DFT results

## SrAlGeH [P3m1], +2% (10-10) biaxial strain
DFT-r2SCAN results
electron effective mass: 0.25 m₀